Computed values

Ta₇NbN₈ in C2, C_N defect (site 4 of 4), on 1 of 24 sublattice sites | r2SCAN | substitution energy E_sub 1.68 eV
Si₂GeSn in Fmm2, Co_Si defect, on 1 of 16 sublattice sites | MS1 (remark: doubtful: it includes the strain energy of another functional's geometry) | substitution energy E_sub 1.35 eV
Ge₃Se₂Te in P3m1, P_Se defect (site 2 of 2), on 1 of 8 sublattice sites | r2SCAN (remark: doubtful: it includes the strain energy of another functional's geometry) | substitution energy E_sub 0.93 eV
Hf5Zr2C3N4 in Cm, S substituting for N (site 3 of 4), 1 in 12 | PBEsol | substitution energy E_sub 1.91 eV
Sc₂Ni₅Cu₅ in Pmmm, Hf_Sc defect (next to 10 Cu and 8 Ni), on 1 of 4 sublattice sites | r2SCAN | substitution energy E_sub 0.38 eV
Ti₄Co₇Ge₆ in Im3̄m, W_Ti defect, on 1 of 8 sublattice sites | N12 (remark: doubtful: it includes the strain energy of another functional's geometry) | substitution energy E_sub 2.74 eV
rock-salt ScSe in Fm-3m, Ge substituting for Sc, 1 in 16 | HSE06 (remark: doubtful: it includes the strain energy of another functional's geometry) | substitution energy E_sub 3.57 eV
Ge₇S₂Se₄Te in R3m, As_Te defect, on 1 of 4 sublattice sites | HSE06 | substitution energy E_sub 0.34 eV
Mg₄Co in I4/m, Li_Mg defect, on 1 of 20 sublattice sites | r2SCAN | substitution energy E_sub 0.29 eV
Cd₅SSeTe₃ in P1, Ga_Cd defect (next to 1 S, 2 Se and 1 Te), on 1 of 15 sublattice sites | optPBE-vdW (remark: doubtful: it includes the strain energy of another functional's geometry) | substitution energy E_sub 0.74 eV
ScZn2BiO6 in R3, In substituting for Zn (site 2 of 2), 1 in 8 | vdW-DF-cx (remark: doubtful: it includes the strain energy of another functional's geometry) | substitution energy E_sub -0.43 eV
YInSe₃ in R3m, I_Se defect (next to 1 In), on 1 of 21 sublattice sites | rVV10 | substitution energy E_sub 0.10 eV
BiGaO₃ in Pmc2₁, Sn_Bi defect, on 1 of 6 sublattice sites | LDA (remark: doubtful: it includes the strain energy of another functional's geometry) | substitution energy E_sub 0.44 eV
Ti₄GaGeN₂ in P6̄m2, Zn_Ga defect, on 1 of 4 sublattice sites | rev-vdW-DF2 (remark: doubtful: it includes the strain energy of another functional's geometry) | substitution energy E_sub 0.63 eV
PdCu₆Zn in P6̄m2, Cd_Pd defect, on 1 of 6 sublattice sites | r²SCAN+rVV10 (remark: doubtful: it includes the strain energy of another functional's geometry) | substitution energy E_sub 0.69 eV
NaLiPo in P4/nmm, Zn_Li defect, on 1 of 8 sublattice sites | r²SCAN+SOC | substitution energy E_sub 2.31 eV
Hf₃Zr₃CN₃ in Cm, Ta_Hf defect (next to 3 N), on 1 of 9 sublattice sites | r²SCAN+SOC (remark: doubtful: it includes the strain energy of another functional's geometry) | substitution energy E_sub 0.66 eV
BaN6 in P21/m, Ge substituting for N (site 5 of 6), 1 in 48 | MACE-MPA-0 (machine-learned potential) | substitution energy E_sub 2.73 eV
LaRh₂B₂N in I4/mmm, O_N defect, on 1 of 5 sublattice sites | r²SCAN+D3(BJ)-ATM | substitution energy E_sub -1.57 eV
hexagonal perovskite Ba₅Nb₄O₁₅, Zr_Nb defect (3-fold site), on 1 of 4 sublattice sites | PBEsol | substitution energy E_sub 1.39 eV
Y₂AuCuSi₂ in P6̄m2, Pt_Cu defect, on 1 of 4 sublattice sites | r2SCAN | substitution energy E_sub -1.75 eV
ScAl2CNO in R-3m, As substituting for O, 1 in 8 | HSE06 | substitution energy E_sub 8.65 eV
BaIr2 in P4332, Cu substituting for Ir, 1 in 16 | HSE06 | substitution energy E_sub 1.23 eV
Hf2Si in I4/mcm, Rh substituting for Si, 1 in 8 | r2SCAN | substitution energy E_sub 1.27 eV
La₂Rh₃PtP₄ in C222, Fe_Rh defect (4-fold site), on 1 of 9 sublattice sites | r2SCAN (remark: doubtful: it includes the strain energy of another functional's geometry) | substitution energy E_sub 0.59 eV
TiCo₆P₄ in P6̄m2, C_P defect (6-fold site), on 1 of 12 sublattice sites | r²SCAN+rVV10 | substitution energy E_sub 2.57 eV
Zr₄Ag in I4/mmm, Cd_Ag defect, on 1 of 5 sublattice sites | r²SCAN+SOC (remark: doubtful: it includes the strain energy of another functional's geometry) | substitution energy E_sub -0.05 eV
Ca₂SnGeTe₄ in P2/m, Sb_Sn defect, on 1 of 4 sublattice sites | r²SCAN+rVV10 | substitution energy E_sub 1.59 eV
cubic double perovskite Sr₂AlNbO₆, Se_Al defect, on 1 of 4 sublattice sites | HSE06 (remark: doubtful: it includes the strain energy of another functional's geometry) | substitution energy E_sub 10.82 eV
Hf₃Zr₅N₈ in P1̄, C_N defect (site 2 of 4), on 1 of 16 sublattice sites | N12 (remark: doubtful: it includes the strain energy of another functional's geometry) | substitution energy E_sub 1.25 eV
MgPd₃O₆ in Cmmm, Ir_Pd defect (6-fold site), on 1 of 12 sublattice sites | r2SCAN (remark: doubtful) | substitution energy E_sub -0.88 eV
D019 Ti₃Al, Cd_Ti defect, on 1 of 18 sublattice sites | PBEsol | substitution energy E_sub 0.74 eV